First-principles data

Ag1 F5 H1 Sb1 (I4mm, #107); SevenNet-0 (machine-learned potential); V/N 20 A^3/atom
tribarium tungstate (R-3, #148); DFT (r2SCAN); shear modulus (VRH average) 22.67 GPa; E_Hill 62.63 GPa; C11 129.5 GPa; C12 66.80 GPa; C13 71.61 GPa; C33 114.9 GPa
Al6 Ir1 La1 (P4/mmm, #123); r2SCAN+SOC; density of electronic states g(E) within roughly 0.4 eV on either side of the Fermi level 0.314 states/eV per atom
magnesium telluride (R-3m, #166); DFT (LDA); calculated largest gap near EF 1.879 eV; calculated E_gap (HOMO-LUMO) 1.879 eV [experiment: MgTe (phase not stated): band gap 3.5 eV (approximate)]
C2 N2 Nb1 Zr3 (P-6m2, #187); r2SCAN+D3(BJ); ΔHf -1.4 eV per atom
Br6 Ir1 Na1 Rb2(10-10) surface (P-3m1, #164), 19.1-Å-thick slab; vdW-DF; IP 4.7 eV
TaTi5In2 (I4/mmm); DFT (r2SCAN); ΔHf -0.2 eV per atom
YPd2Sn (P63/mmc), (10-10) surface, 3.9 Å film; HISS; calculated electronic band gap 0.0 eV [experiment: bulk YPd2Sn (D0_3 (BiF3 type), Fm-3m): band gap 0 eV (a metal, no gap)]